Calculated properties

compound; space group; case; theory; remark; result
ordered Ta₀.₅Nb₀.₅Zn; P4mm, no. 99; -; r2SCAN+D3(BJ)+SOC; -; "density of states within about 0.4 eV of the Fermi level 0.772 states/eV per atom; energy of mixing from TaZn and NbZn in the P4/nmm structure 0.418 meV/atom"
Sc₃ZrGa₁₂; P4/mmm, no. 123; Cd atom occupying a Sc lattice site (site 2 of 2), 1 in every 6 substituted; DFT-PBEsol; doubtful; density of states within about 0.4 eV of the Fermi level 0.362 states/eV per atom
UTcC₂; Pnma, no. 62; N atom occupying a C lattice site (next to 2 Tc and 4 U), doped with 6.25% nitrogen; BEEF-vdW; -; density of states within about 0.4 eV of the Fermi level 1.339 states/eV per atom
C40 TaSi₂; P6₄22, no. 181; Na atom occupying a Si lattice site, doped with 5.56% sodium; DFT-PBEsol; -; density of states within about 0.4 eV of the Fermi level 0.300 states/eV per atom
Y₂PTe; R3m, no. 160; La atom occupying an Y lattice site (3-fold site), 1 in every 14 substituted; DFT-PBEsol; -; density of states within about 0.4 eV of the Fermi level 0.431 states/eV per atom
Sr₂Ca₆RhAg; Fm3̄m, no. 225; -; SG4; -; density of states within about 0.4 eV of the Fermi level 0.782 states/eV per atom
Y₂TiNbGe₂; P4̄m2, no. 115; -; MS2; -; density of states within about 0.4 eV of the Fermi level 0.786 states/eV per atom
HfMn₄Al; F4̄3m, no. 216; -; DFT-r2SCAN; -; "density of states within about 0.4 eV of the Fermi level 1.028 states/eV per atom; spin polarisation near the Fermi level 26.67 %"
Nb₂₃ReAl₈; I4̄m2, no. 119; -; DFT-r2SCAN; -; density of states within about 0.4 eV of the Fermi level 1.120 states/eV per atom
ScTiNi₂; P4/mmm, no. 123; -; DFT-HSE06; -; density of states within about 0.4 eV of the Fermi level 0.584 states/eV per atom
LaNi2SbC; Cmcm; -; r2SCAN+rVV10; -; density of states within about 0.4 eV of the Fermi level 0.714 states/eV per atom
LaPd₄Ga; Cmmm, no. 65; Sn atom occupying a Ga lattice site, doped with 25% tin; DFT (LDA); -; density of states within about 0.4 eV of the Fermi level 0.392 states/eV per atom
ordered ZrSi₀.₂₅Ge₁.₇₅; Cm, no. 8; -; DFT-r2SCAN; -; "density of states within about 0.4 eV of the Fermi level 0.292 states/eV per atom; shear modulus (Hill average) 81.60 GPa; Young's modulus (Hill average) 198.9 GPa; energy of mixing from ZrSi2 and ZrGe2 in the Cmcm structure 5.839 meV/atom; Poisson's ratio (Hill average) 0.219; longitudinal speed of sound in a polycrystal 5.729 km/s"
PVS₄; C2/m, no. 12; -; rVV10; -; "density of states within about 0.4 eV of the Fermi level 0.489 states/eV per atom; spin polarisation near the Fermi level 7.76 %; largest spin moment on one atom 0.163 μB"
ScPdSi; P31m, no. 157; -; HSE03; -; density of states within about 0.4 eV of the Fermi level 0.427 states/eV per atom
Sc₂Pt₈As; P4/mmm, no. 123; -; DFT-HSE06; -; density of states within about 0.4 eV of the Fermi level 0.302 states/eV per atom
NiPd3Ge4; Cc; -; DFT-r2SCAN; -; "density of states within about 0.4 eV of the Fermi level 0.287 states/eV per atom; energy of mixing from NiGe and PdGe in the Pnma structure 25.50 meV/atom"
Pt₇Ag; Fm3̄m, no. 225; -; rev-vdW-DF2; -; density of states within about 0.4 eV of the Fermi level 1.182 states/eV per atom
ZrRhPdNi; Pmmm; -; WC; -; "density of states within about 0.4 eV of the Fermi level 0.813 states/eV per atom; spin polarisation near the Fermi level -11.62 %; largest spin moment on one atom 0.186 μB"
Nb₅WC₃; P3m1, no. 156; neutral Nb-on-W antisite, 36-atom host supercell; DFT-PBEsol; -; density of states within about 0.4 eV of the Fermi level 0.460 states/eV per atom
WMo₂Al; P4₂/mmc, no. 131; neutral interstitial O atom, 32-atom host supercell; DFT-r2SCAN; -; density of states within about 0.4 eV of the Fermi level 0.437 states/eV per atom
Ga₃AlN₃As; Cm, no. 8; In atom occupying an Al lattice site (site 1 of 2), 1 in every 4 substituted; DFT (LDA); -; density of states within about 0.4 eV of the Fermi level 0.048 states/eV per atom
Ti₄MoRu₃; P4/mmm, no. 123; -; HSEsol; -; density of states within about 0.4 eV of the Fermi level 0.431 states/eV per atom
Ca₂MgCu₃Sn₄; C222, no. 21; Li atom occupying a Cu lattice site (8-fold site), 1 in every 9 substituted; HISS; -; density of states within about 0.4 eV of the Fermi level 0.290 states/eV per atom
TaCo₄Ag; F4̄3m, no. 216; neutral Ag-on-Ta antisite, 24-atom host supercell; HISS; -; "density of states within about 0.4 eV of the Fermi level 0.298 states/eV per atom; spin polarisation near the Fermi level 2.00 %; net spin moment of the cell 28.49 μB; largest spin moment on one atom 2.116 μB"
HfZrBi; I4mm, no. 107; neutral Bi vacancy, 27-atom host supercell; OFR2; -; density of states within about 0.4 eV of the Fermi level 0.853 states/eV per atom
YPdZnGe₂; I4̄m2, no. 119; Al atom occupying a Ge lattice site, 1 in every 10 substituted; r2SCAN+D3(BJ); -; density of states within about 0.4 eV of the Fermi level 0.214 states/eV per atom
Ta₃TiNb₁₀Pd₂; Pmmm, no. 47; -; DFT-PBEsol; -; "density of states within about 0.4 eV of the Fermi level 1.111 states/eV per atom; energy of mixing from Ta2Nb5Pd and Ti2Nb5Pd in the I4/mmm structure 0.556 meV/atom"
La₄Si₂Sb; I4̄2d, no. 122; Ni atom occupying a Si lattice site, 1 in every 8 substituted; DFT-PBEsol; -; density of states within about 0.4 eV of the Fermi level 0.728 states/eV per atom
BaSr₄InAl₅; P6̄m2, no. 187; Sn atom occupying an Al lattice site (3-fold site), 1 in every 20 substituted; DFT-r2SCAN; -; density of states within about 0.4 eV of the Fermi level 0.536 states/eV per atom
Al₁₂CoNi₂; C2/m, no. 12; -; DFT-PBEsol; -; density of states within about 0.4 eV of the Fermi level 0.380 states/eV per atom
V5Ga2Si; I4/mcm; Al substituting for Ga, 12.5% Al; DFT-HSE06; -; density of states within about 0.4 eV of the Fermi level 0.395 states/eV per atom